First-principles data

| compound | case | theory | remark | result |
|---|---|---|---|---|
| hydroxyl-covered m-HfO2(-111) with terminal OH at 2.3/nm², bridging OH at 2.3/nm² and H2O at 2.3/nm² | surface O atom (bonded to H and Hf, and to Mo of the adsorbate; accepting an H bond from O; 0.3 Å below the adsorbate-free surface's top heavy atom) beside intact adsorbed MoF6, adsorbate coverage of 0.76 per nm² | r²SCAN+rVV10 | a bond of the surface opens | bond length O-H 0.97 Å; bond length O-Hf 2.28 Å; bond length O-Mo (to the adsorbate) 2.08 Å; hydrogen-bond length from H to its acceptor (accepted from O) 1.93 Å |
| OSiMe3- and OH-terminated amorphous SiO2 (2.1 and 2.1 per nm², respectively) | O atom (in C4H13HfO4; bonded to H, C and Hf) of reacted Hf(OMe)4 (turned into C4H13HfO4 (with H from the slab, on O)), adsorbate coverage of 0.69 per nm² | r²SCAN+rVV10 | one small patch, and a learned potential made the glass; the surface is metastable, as it has a lower form; other products may be lower | bond length O-H 0.97 Å; bond length O-C 1.44 Å; bond length O-Hf 2.37 Å; height above the adsorbate-free surface's top heavy atom -2.6 Å |
| bare Pd(111) | O atom (bonded to H and C) of intact adsorbed acetic acid, coverage 0.95 per nm² | r²SCAN+rVV10 | - | bond length O-H 1.00 Å; bond length O-C 1.31 Å; height above the adsorbate-free surface's top heavy atom 2.9 Å |
| hydroxylated monoclinic ZrO2(-111) surface (4.5 bridging OH/nm²) | surface O atom (bonded to H and Zr; accepting an H bond from N; 0.4 Å above the adsorbate-free surface's top heavy atom) beside intact adsorbed BuNH2, adsorbate coverage of 0.75 per nm² | r²SCAN+rVV10 | a bond of the surface opens | bond length O-H 0.96 Å; bond length O-Zr 2.06 Å; hydrogen-bond length from H to its acceptor (accepted from N) 1.89 Å |
| bare zinc-blende ZnS(110) | O atom (bonded to H and C; donating an H bond to S) of intact adsorbed acetic acid, adsorbate coverage of 0.82 per nm² | r²SCAN+rVV10 | - | bond length O-H 0.99 Å; bond length O-C 1.32 Å; hydrogen-bond length from H to its acceptor (donated to S) 2.31 Å; height above the adsorbate-free surface's top heavy atom 2.6 Å |
| OH-terminated anatase TiO2(001) (4.7 terminal OH nm⁻²) | surface O atom (bonded to H and Ti, and to Ti of the adsorbate; donating an H bond to O; 0.1 Å above the adsorbate-free surface's top heavy atom) beside reacted Ti(NMe2)4 (turned into C8H25N4Ti (with H from the slab, on O)), adsorbate coverage of 0.78 per nm² | r²SCAN+rVV10 | the real surface's full reconstruction is left out; other products may be lower | bond length O-H 1.07 Å; bond length O-Ti 1.87 Å; bond length O-Ti (to the adsorbate) 2.14 Å; hydrogen-bond length from H to its acceptor (donated to O) 1.39 Å |
| hydroxylated hexagonal La2O3(0001), with 10.0 OH per nm² | O atom (bonded to H and C, and to La of the surface; accepting 2 H bonds from O, donating an H bond to O) of intact adsorbed iPrOH, coverage 0.83 per nm² | r²SCAN+rVV10 | one of several forms of this termination; the surface is metastable, as it has a lower form | bond length O-H 1.06 Å; bond length O-C 1.42 Å; bond length O-La (to the surface) 2.74 Å; shortest hydrogen-bond length from H to its acceptor (accepted from O) 2.07 Å; hydrogen-bond length from H to its acceptor (donated to O) 1.42 Å; height above the adsorbate-free surface's top heavy atom 1.0 Å |
| amorphous Ta2O5 with 4.7 OH per nm² | surface O atom (bonded to H and Ta, and to Ti of the adsorbate; donating an H bond to O; 1.1 Å below the adsorbate-free surface's top heavy atom) beside the adsorbed product of the step O-H* + Ti(OiPr)4 → O-Ti(OiPr)3* + iPrOH, coverage 0.79 per nm² | r²SCAN+rVV10 | one small patch, and a learned potential made the glass; the surface is metastable, as it has a lower form; the product may have lower forms | bond length O-H 0.98 Å; bond length O-Ta 2.06 Å; bond length O-Ti (to the adsorbate) 2.15 Å; hydrogen-bond length from H to its acceptor (donated to O) 2.09 Å |
| OH/H2O-terminated GaN(0001) (3:1, one adsorbate on each top Ga atom) | surface O atom (bonded to H and Ga; accepting an H bond from N, donating an H bond to O; level with the adsorbate-free surface's top heavy atom) beside reacted SiMe3(NMe2) (turned into C5H16NSi (with H from the slab, with no bond to the surface)), adsorbate coverage of 0.95 per nm² | r²SCAN+rVV10 | the slab has an unscreened polarization field; the surface is metastable, as it has a lower form; other products may be lower | bond length O-H 0.98 Å; bond length O-Ga 1.84 Å; hydrogen-bond length from H to its acceptor (donated to O) 1.82 Å; hydrogen-bond length from H to its acceptor (accepted from N) 1.58 Å |
| OH-terminated amorphous InGaZnO4 (6.9 OH nm⁻²) | O atom (in Cl2HOSi; bonded to H and Si; donating an H bond to O) of the adsorbed product of the step O-SiCl3* + H2O → O-SiCl2(OH)* + HCl (earlier: SiCl4 binds at O-H and loses Cl as HCl), adsorbate coverage of 0.86 per nm² | r²SCAN+rVV10 | one small patch, and a learned potential made the glass; the surface is metastable, as it has a lower form; the product may have lower forms | bond length O-H 1.00 Å; bond length O-Si 1.60 Å; hydrogen-bond length from H to its acceptor (donated to O) 1.64 Å; height above the adsorbate-free surface's top heavy atom 1.2 Å |
| hydroxylated w-ZnO(0001) with a bridging OH coverage of 5.6 nm⁻² | surface O atom (bonded to H and Zn, and to Si of the adsorbate; donating an H bond to O; 0.6 Å above the adsorbate-free surface's top heavy atom) beside intact adsorbed Si2H6, adsorbate coverage of 0.92 per nm² | r²SCAN+rVV10 | the slab has an unscreened polarization field; at best metastable, as a reacted form is lower; a bond of the surface opens | bond length O-H 1.06 Å; bond length O-Zn 2.03 Å; bond length O-Si (to the adsorbate) 1.69 Å; hydrogen-bond length from H to its acceptor (donated to O) 1.47 Å |
| OH-terminated β-Ga2O3(010) with 5.8 terminal and 5.8 bridging hydroxyls per nm² | surface O atom (bonded to H and Ga, and to Sn of the adsorbate; donating an H bond to O; 0.4 Å below the adsorbate-free surface's top heavy atom; one of 2 alike) beside the adsorbed product of the step O-H* + O-Sn(NMe2)3* → (O)2Sn(NMe2)2* + HNMe2 (earlier: Sn(NMe2)4 binds at O-H and loses NMe2 as HNMe2), adsorbate coverage of 0.73 per nm² | r²SCAN+rVV10 | the product may have lower forms | bond length O-H 0.97 Å; bond length O-Ga 1.94 Å; bond length O-Sn (to the adsorbate) 2.09 Å; hydrogen-bond length from H to its acceptor (donated to O) 1.93 Å |
| hydroxylated α-Al2O3(0001) (15.3 bridging OH/nm²) | surface O atom (bonded to H and 2 Al, and to In of the adsorbate; donating 2 H bonds to O; level with the adsorbate-free surface's top heavy atom; one of 3 alike) beside intact adsorbed InI3, adsorbate coverage of 0.73 per nm² | r²SCAN+rVV10 | - | bond length O-H 0.98 Å; shortest bond length O-Al 1.87 Å; longest bond length O-Al 1.98 Å; bond length O-In (to the adsorbate) 2.31 Å; shortest hydrogen-bond length from H to its acceptor (donated to O) 2.06 Å |